[ωB97M-V//r²SCAN+rVV10] Si(100)-(2×1), with one H on each dimer atom, etch step (*Si)2(*SiH)SiF + HF(g) → (*Si)2SiF2 + *SiH2 (HF breaking the Si-Si dimer bond), 1.18 nm² cell (remark: not checked against measurements): adsorption energy before reaction (negative if bound) = -0.38 eV, reaction energy (from the separated reactants to the product) = -1.64 eV
[RPBE//r²SCAN+rVV10] α-cristobalite SiO2(101) terminated by 4.9 non-geminal single silanol groups per nm², reaction O-H* + Si2H6 → O-SiH3* + SiH4 (first ligand exchange), 1.63 nm² slab cell (remark: not checked against measurements): adsorption energy before reaction (negative if bound) = 0.25 eV, reaction energy (from the separated reactants to the separated products) = -0.65 eV, reaction energy (from the separated reactants to the adsorbed products, before desorption) = -0.56 eV, desorption energy of the gaseous product = -0.09 eV